Simulation summary

When Cu3Co3WO8 (R-3m) is calculated with PBE+U, the total magnetic moment per atom is 0.53 Bohr magnetons per atom.